Computed values

[r²SCAN] Mg2La3B (P2/m) (remark: doubtful: the average over energy may be far from the value at the Fermi level itself, and can even change the other way): electronic DOS in a window of about ±0.4 eV centered on the Fermi energy = 0.941 states/eV per atom
[SevenNet-0 (machine-learned potential)] Na3Ba3PBi2 (P31m), neutral Na-on-Ba antisite, 27-atom cell, from the pure elements: E_form = 1.39 eV
[DFT-LDA] monoclinic Tl2ZrSe3 (P21/m) (remark: doubtful: it includes the strain energy of another functional's geometry): ΔH_f = -0.85 eV per atom
[r²SCAN] Ga2AlB2P5 (Cm): ΔH_f = -0.38 eV per atom
[DFT-LDA] tetragonal Ag2HgI4 (silver mercury iodide) (I-42m), (1 0 1)-oriented surface, 5.7 Å film: electron affinity χ = 4.08 eV
[PET-OMat-S (machine-learned potential)] (1 0 0)-oriented tetragonal UMn4P2 surface (P42/mnm), 3.5 Å film: surface energy = 2.26 J/m2
[GGA-PBEsol] purple plague (AuAl2) (Fm-3m), Mo substituting for Au, 6.25% Mo: electronic DOS in a window of about ±0.4 eV centered on the Fermi energy = 0.384 states/eV per atom
[GGA-PBEsol] CaRh2Ge2 (P4/nmm): ΔH_f = -0.76 eV per atom
[r²SCAN] monoclinic Rh3Pt5 (C2), neutral Pt vacancy (next to 8 Pt and 4 Rh), 32-atom cell: electronic DOS in a window of about ±0.4 eV centered on the Fermi energy = 1.498 states/eV per atom
[r²SCAN] GaGe2Sb (I-42d), (110) surface, 4.2 Å film: electron affinity χ = 4.72 eV
[GGA-PBEsol] monoclinic AgCdInS3 (Cm): lowest optical phonon frequency at Γ (imaginary shown as negative) = 35.01 cm⁻¹
[mBEEF] (0 1 0)-oriented monoclinic CuAl2Se3I surface (Cm), 9.7 Å film: computed VBM–CBM gap = 1.19 eV
[GGA-PBEsol] TlHSnF6 (P1), neutral F vacancy (site 6 of 6), 36-atom cell, from the pure elements: E_form = 3.88 eV
[r²SCAN+D3(BJ)-ATM] (0001)-oriented rhombohedral Ti2Pd2Sn surface (R-3m), 4.7 Å film: magnetic moment per atom = 0.38 μ_B/atom
[SCAN+rVV10] Pt3Pd2Cu (P-3m1): electronic DOS in a window of about ±0.2 eV centered on the Fermi energy = 1.427 states/eV per atom
[r²SCAN] C54 titanium disilicide: electronic DOS in a window of about ±0.2 eV centered on the Fermi energy = 0.344 states/eV per atom
[HSE06+BSE] orthorhombic MgTeMoO6 (P21212): binding energy E_bind of the lowest momentum-direct exciton = 0.810 eV, lowest bright exciton energy = 3.440 eV, energy at which optical absorption first reaches 10 per micrometre = 3.374 eV, reflectivity at 589 nm = 15.94 %, refractive index n (λ = 589 nm) = 2.329
[HISS] GeSiO4 (Cmmm): computed largest gap near E_F = 6.700 eV, computed electronic gap between occupied and empty levels = 6.700 eV
[r²SCAN] BaZn2InSn, (100) film, about 9 Å thick (on the ordered crystal's own axes), with Ag for the outermost In: electronic DOS in a window of about ±0.2 eV centered on the Fermi energy = 0.403 states/eV per atom
[BEEF-vdW] Ta2Nb (I4/mmm): electronic DOS in a window of about ±0.4 eV centered on the Fermi energy = 1.378 states/eV per atom
[rMS-RPBEl] monoclinic V3Te4Se2 (Cm) (remark: doubtful: it includes the strain energy of another functional's geometry): ΔH_f = -0.42 eV per atom
[GGA-PBEsol] rhodochrosite (manganese(II) carbonate), neutral C vacancy, 40-atom cell: computed largest gap near E_F = 0.619 eV, computed electronic gap between occupied and empty levels = 0.000 eV
[PBEsol+D3(BJ)] spinel ZnGa2O4 (Fd-3m): computed largest gap near E_F = 2.568 eV, computed electronic gap between occupied and empty levels = 2.568 eV
[GGA-PBEsol] (0 1 0)-oriented orthorhombic CrZrTaC3 surface (Imm2), 4.5 Å film: electronic DOS in a window of about ±0.2 eV centered on the Fermi energy = 0.553 states/eV per atom, electron spin polarization in an energy window around E_F = 21.21 %, highest spin moment of any atom = 0.578 μB
[r²SCAN+D3(BJ)] orthorhombic Ga3PAsSb (Pmn21), Be-on-Ga substitution (next to 1 As, 2 P and 1 Sb), 1 in 12 (remark: doubtful: it includes the strain energy of another functional's geometry): ΔE_sub = 0.56 eV
[r²SCAN] tetragonal La2YRh4Sb3 (P-4m2), neutral Rh self-interstitial, 30-atom cell, from the pure elements: E_form = -0.45 eV
[r²SCAN] cubic LiZrNiIn (F-43m), neutral Ni vacancy, 32-atom cell: average outward displacement of the defect's nearest neighbors = -0.037 Å, largest host-atom relaxation distance = 0.050 Å
[r²SCAN] orthorhombic Cd5SeTe4 (Imm2): electron band mass = 0.09 m_0
[DFT-LDA] (1 1 0)-oriented tetragonal Hf3Nb2C3N2 surface (I4/mmm), 9.0 Å film: electronic DOS in a window of about ±0.2 eV centered on the Fermi energy = 0.287 states/eV per atom
[r²SCAN+SOC] tetragonal HfIrAl5 (P4/mmm), Ta-on-Hf substitution, 1 in 4: ΔE_sub = 1.21 eV
[r²SCAN] (11-20)-oriented rhombohedral Sr2ScBiO6 surface (R-3), 8.7 Å film: surface energy = 1.23 J/m2
[HSE] (0 1 0)-oriented monoclinic Y3GeTe2 surface (C2/m), 19.0 Å film: computed VBM–CBM gap = 0.00 eV